Simulation summary

Compound & Symmetry & Case & Method & Remark & Result \\
\hline
NbAs & I41md & free-standing 0.69 nm thick (100) film, 4 atomic layers, with 2.4 Cl atoms/nm² adsorbed in an ordered layer on the top face, 300 K, current along [010] & PBEsol on rescaled r²SCAN geometries & not checked against measurements; a slightly lower magnetic state may exist & conductance per unit width in the ballistic limit 3.01 G₀/nm; ballistic conductance per unit area 0.339 ×10¹⁵ S/m²; ballistic conductance per area normalized to the bulk value 6.25; conductivity ratio σ/σ_bulk assuming equal, constant relaxation times 2.83 \\
one Ni adatom on pseudomorphic 2 ML Ni/Ru(0001) & - & - & transition-state theory on PBEsol & not checked against measurements; it's partly embedded in the top layer; the added element's arrangement is assumed; the prefactor is assumed, and may be tenfold off; only a scale, as the barrier is under 3 kT & rate per path of the adatom exchange mechanism with a surface-layer atom at 250 °C 1.2e+12 s⁻¹; rate per path of the adatom exchange mechanism with a surface-layer atom at 400 °C 2.5e+12 s⁻¹ \\
α-Al2O3 & R-3c & interstitial Ni, net spin 1 μB at charge +3 and 2 μB at charge +2 & HISS & such values missed their lab check & reorganization energy in charge state +3, from the optimized geometry of charge state +2 1.49 eV; dimensionless Huang–Rhys coupling constant S for the defect relaxing in charge state +3 from its charge +2 geometry 19; effective phonon energy at charge +3, +3/+2 configuration coordinate 69 meV; reorganization energy in charge state +2, from the optimized geometry of charge state +3 1.64 eV; dimensionless Huang–Rhys coupling constant S for the defect relaxing in charge state +2 from its charge +3 geometry 22; effective phonon energy at charge +2, +3/+2 configuration coordinate 69 meV \\
the 180° domain wall on (11-20) in wurtzite Al0.833Mg0.083Hf0.083N & - & the armchair inversion boundary, one random arrangement of 240 sites & LDA on r²SCAN+rVV10 geometries & not checked against measurements & wall energy 271 mJ/m²; average domain wall migration barrier per unit area for a one-step advance of a flat wall 222 mJ/m² \\